Calculated properties

Compound; Symmetry; System; Functional; Remark; Result; observed
ScAu; Pm-3m; (110) surface, 9.5 Å film; r2SCAN; -; calculated band-gap energy 0.00 eV; bulk ScAu (CsCl type, Pm-3m): band gap = 0 eV (a metal, no gap)
rhombohedral BiFeO3; R3c; Au substituting for Fe, 1 in 8; PBEsol; -; "total spin moment per cell 3 μB; maximum spin magnetic moment on a single atom 3.545 μB"; -
trigonal Co2Pd7Ni5; No. 156; -; r2SCAN; -; "electronic DOS in a window of about ±0.4 eV centered on the Fermi energy 1.046 states/eV per atom; spin polarization near the Fermi level -65.79 %; maximum spin magnetic moment on a single atom 2.201 μB"; -
tetragonal Sc4HfRu; No. 123; tungsten substitutional on scandium (WSc) (13-fold site), 1 in 16; HSE06; -; substitution energy 2.34 eV; -
rhombohedral Pd4CoCu3O8; No. 166; -; r2SCAN; doubtful: the reference from which the result counts may be unsound; excess enthalpy over a mechanical mixture of R-3m PdCoO2 and R-3m PdCuO2 -26.04 meV per atom; -
tetragonal Mg2Y (001) surface; No. 141; 13.8 Å film; r²SCAN+D3(BJ)-ATM+SOC; -; electronic DOS in a window of about ±0.2 eV centered on the Fermi energy 1.003 states/eV per atom; -
rhombohedral Zr3V2C5; No. 166; -; HSE06; -; electronic DOS in a window of about ±0.4 eV centered on the Fermi energy 0.244 states/eV per atom; -
tetragonal Ru2CuO6; No. 136; neutral copper vacancy (VCu), 36-atom cell; PBEsol+DMFT; -; "highest long-lived on-site d-electron moment in the paramagnetic (PM) phase 0.636 μB; largest instantaneous d-shell magnetic moment 1.774 μB"; -
tetragonal Ti3FeRh2 (110) surface; No. 123; 6.2 Å film; PBEsol; -; γ_surf 2.33 J m-2; -
monoclinic CuAlSSe (010) surface; No. 9; 15.3 Å film; HLE16; -; ionization potential (IP) 7.06 eV; -
tetragonal AuGaSe2 (101) surface; No. 84; 13.2 Å film; r2SCAN; -; CBM depth below vacuum 3.86 eV; -
tetragonal RuNi6Cu; No. 123; neutral nickel-on-ruthenium antisite defect (NiRu), 32-atom cell; r2SCAN; -; "electronic DOS in a window of about ±0.4 eV centered on the Fermi energy 1.009 states/eV per atom; spin polarization near the Fermi level -46.45 %; total spin moment per cell 21.29 μB; maximum spin magnetic moment on a single atom 1.606 μB"; -